Computed values

- Ge₃Si₅ (P3m1, #156), -0.5% equibiaxial strain in (0001): GW (G₀W₀@PBE) calculated minimum direct band gap 1.260 eV